Calculated properties

## (110)-oriented cubic CaYPd2 surface (space group No. 225)
DFT (PBE) results
surface energy σ: 0.84 J m⁻²

## tetragonal La2Sc2Sn2C (space group No. 139)
DFT (PBEsol) results
computed band gap E_g: 0.00 eV

## monoclinic Ca4CdO5 (space group No. 12)
r2SCAN meta-GGA results
E_b (hydrogenic donor): 40.01 meV
a_B* of a hydrogen-like donor: 12.1 Å
static dielectric constant for point-charge screening: 14.6

## Th2PaO5Te (space group P4/nmm)
r2SCAN+rVV10 results
crystal density: 9.78 g/cc
cohesive energy of the solid: 7.71 eV/atom
Fermi-level density of states: 0.177 per eV per atom

## trigonal KAc2Te3 (space group No. 164)
r2SCAN meta-GGA results
ΔE_f: -1.77 eV/atom

## FeNiP (space group P-62m)
r2SCAN meta-GGA results
crystal density: 7.37 g/cc
energy relative to competing phases: 48 meV atom⁻¹
cohesive energy of the solid: 4.62 eV/atom
Fermi-level density of states: 0.16 per eV per atom

## orthorhombic Ca2AcPtGe2 (space group No. 62)
r2SCAN meta-GGA results
ΔE_f: -0.86 eV/atom

## monoclinic LaBi3O6 (space group No. 13)
r2SCAN meta-GGA results
crystal density: 7.71 g/cc
energy relative to competing phases: 40 meV atom⁻¹
cohesive energy of the solid: 4.67 eV/atom

## orthorhombic Y3Ni2In (space group No. 38)
DFT (PBE) results
magnetization M: 0.00 μB per atom

## LuYO2Cl2 (space group P4mm)
r2SCAN+rVV10 results
volume: 16.2 Å3/atom

## cation-first Al2PAs/SiGe3 at −1.2% strain with As–Zn pairs
DFT (PBEsol) results
strain magnitude in the barrier: 0.451 %

## H|Ge1Si1|H at −3% strain with 3.3×10¹² electrons per cm²
r2SCAN meta-GGA results
bandgap Stark shift: 61 meV
applied gate bias: 1.77 V
t_CET: 1.88 nm

## cubic CsPaO3 (space group No. 227)
r2SCAN+rVV10 results
ΔE_f: -3.34 eV/atom

## C in Al9Ga27N36
VASP (PBE+U) results
defect level (VBM = 0): 1.055 eV
log10(c_p): -7.35 cm³/s
deep-level transient spectroscopy (DLTS) peak temperature: 488 K
radiative C_n: 0.406 10⁻¹³ cm³/s

## +0.5%-strained Pd/Co3/Re5 heterostructure
spin-polarised PBEsol results
surface work function: 5.04 eV
capping-layer work of separation W_sep: 5.80 J m⁻²

## rhombohedral ThNF (space group No. 166)
HSE06 hybrid DFT results
computed band gap E_g: 3.27 eV

## trigonal Ba3La3Rh11 (space group No. 156)
DFT (PBE) results
ΔE_f: -0.38 eV/atom

## In knocked out of AlAs
DFT (PBEsol) results
E_f(FP): 5.17 eV
Ω_rel (pair): -4.82 Å3

## Mg3Te2I2 (space group P-4m2), Li on Mg's site
r2SCAN+rVV10, against HSE06's band edges results
dopant acceptor ionisation energy from the valence-band edge: 1.11 eV
deepest defect transition level, from the nearer of the VBM and CBM: 1.11 eV

## monoclinic TlBiCl6 (space group No. 12)
vdW-DF3-opt2 results
ΔE_f: -0.97 eV/atom

## tetragonal LuOsGe (space group No. 139)
r2SCAN meta-GGA results
volume: 18.9 Å3/atom

## trigonal SrThI6 (space group No. 163)
HSE06 hybrid DFT results
computed band gap E_g: 4.07 eV

## hexagonal Ba4Al2Hf2O11 (space group No. 194), compare: mixture
RPBE against the same mixture results
energy above the competing-phase mixture (RPBE): 67 meV atom⁻¹

## (0001)-oriented rhombohedral BiHgO2Cl surface (space group No. 166)
band alignment in G0W0 (on r2SCAN's bands) results
quasiparticle ionisation energy (IE) from G_0W_0: 8.76 eV
G0W0 electron affinity: 5.41 eV